Simulation summary

When the GaGe2Sb(110) surface (I-42d) (8.4 Å slab) is calculated with DFT (PBEsol), the surface energy is 0.8 J m⁻². When the Pb4O2SBr2(010) surface (C2/m) (6.1 Å slab) is calculated with HISS (remark: doubtful: it includes the strain energy of another functional's geometry), the surface energy is 0.4 J m⁻². When the (001) surface of FeCo2 (C2/m) (11.9 Å film) is calculated with HISS (remark: doubtful: it includes the strain energy of another functional's geometry), the surface energy is 2.6 J m⁻². When the CuCd2GaS4(010) surface (Cm) (3.9 Å slab) is calculated with HSE06 hybrid DFT, the surface energy is 0.2 J m⁻². We ran DFT (PBEsol) on the Ag8Zn2Ga(110) surface (C2/m) (7.8 Å slab) and found that its surface energy is 1.2 J m⁻². When the ThCu2P2(11-20) surface (P-3m1) (7.9 Å slab) is calculated with r2SCAN meta-GGA, the surface energy is 1.1 J m⁻². We ran PET-OMat-S (machine-learned potential) on the (10-10) surface of YbPdPb (P-62m) (13.5 Å film) and found that its surface energy is 0.9 J m⁻². When the (010) surface of Y5CS5 (C2/m) (8.1 Å film) is calculated with DFT-LDA, the surface energy is 0.8 J m⁻². When the Cs2HgClBr3(100) surface (Immm) (5.4 Å slab) is calculated with r2SCAN meta-GGA, the surface energy is 0.1 J m⁻². We ran r2SCAN+rVV10 on the (100) surface of Co6Pd (I4/mmm) (5.1 Å film) (remark: doubtful: it includes the strain energy of another functional's geometry) and found that its surface energy is 2.7 J m⁻². We ran r2SCAN meta-GGA on the SrAuCuGe2(100) surface (I-4m2) (10.9 Å slab) and found that its surface energy is 1.0 J m⁻². We ran r2SCAN meta-GGA on the Y4SeS2(10-11) surface (R-3m) (10.0 Å slab) and found that its surface energy is 1.1 J m⁻². We ran DFT (PBEsol) on the Au2In3(0001) surface (P63/mmc) (13.2 Å slab) and found that its surface energy is 0.7 J m⁻². When the La2PdGa(110) surface (P4/mmm) (7.7 Å slab) is calculated with r2SCAN meta-GGA, the surface energy is 0.9 J m⁻². When the (100) surface of Ba2ScO4 (I4/mmm) (10.3 Å film) is calculated with WC (remark: doubtful: it includes the strain energy of another functional's geometry), the surface energy is 0.9 J m⁻². When the MoRu6(100) surface (C2/m) (8.4 Å slab) is calculated with optB86b-vdW (remark: doubtful: it includes the strain energy of another functional's geometry), the surface energy is 3.4 J m⁻². When the Sc2HfRu3(101) surface (P4/mmm) (9.1 Å slab) is calculated with HSE06 hybrid DFT (remark: doubtful: it includes the strain energy of another functional's geometry), the surface energy is 2.5 J m⁻². When the La3IrSn3Ge2(10-10) surface (P-62m) (19.8 Å slab) is calculated with mBEEF (remark: doubtful: it includes the strain energy of another functional's geometry), the surface energy is 0.6 J m⁻². When the famatinite-type InGa3N4(100) surface (9.3 Å slab) is calculated with HISS (remark: doubtful: it includes the strain energy of another functional's geometry), the surface energy is 2.5 J m⁻². When the Pt7Ni2(11-20) surface (P-31m) (9.4 Å slab) is calculated with PET-OMat-S (machine-learned potential), the surface energy is 2.0 J m⁻². When the SrInN(100) surface (P4/nmm) (3.8 Å slab) is calculated with r2SCAN+D3(BJ)-ATM, the surface energy is 0.8 J m⁻². We ran vdW-DF-cx on the TaNbO5(010) surface (P21/m) (9.6 Å slab) (remark: doubtful: it includes the strain energy of another functional's geometry) and found that its surface energy is 0.9 J m⁻². We ran mBEEF on the pyrite palladium dinitride(001) surface (Pa-3) (4.8 Å slab) (remark: doubtful: it includes the strain energy of another functional's geometry) and found that its surface energy is -0.7 J m⁻². When the Sr4BiBr5(010) surface (C2/m) (9.2 Å slab) is calculated with HISS+SOC (remark: doubtful: it includes the strain energy of another functional's geometry), the surface energy is 0.4 J m⁻². We ran PET-OMat-S (machine-learned potential) on the YMnC2(11-20) surface (P63/mmc) (6.7 Å slab) and found that its surface energy is 1.6 J m⁻². We ran MS-B86bl on the (110) surface of AuCuIn (I4mm) (9.6 Å film) (remark: doubtful: it includes the strain energy of another functional's geometry) and found that its surface energy is 0.5 J m⁻². We ran r2SCAN meta-GGA on the (110) surface of Co2CuAl3 (P4/mmm) (8.0 Å film) and found that its surface energy is 2.0 J m⁻². When the (11-20) surface of HNiOCl (P63mc) (6.6 Å film) is calculated with DFT (PBEsol), the surface energy is 0.5 J m⁻². We ran r2SCAN meta-GGA on the GaSnBi(100) surface (I4mm) (12.0 Å slab) and found that its surface energy is 0.3 J m⁻². When the TiPtAu(110) surface (I4mm) (4.7 Å slab) is calculated with PET-MAD-S 1.6 (machine-learned potential), the surface energy is 1.5 J m⁻². We ran MACE-MPA-0 (machine-learned potential) on the YRhZn(10-10) surface (P-62m) (18.3 Å slab) and found that its surface energy is 1.2 J m⁻². When the Ba2Se3(010) surface (P-1) (4.9 Å slab) is calculated with optB88-vdW (remark: doubtful: it includes the strain energy of another functional's geometry), the surface energy is 0.6 J m⁻².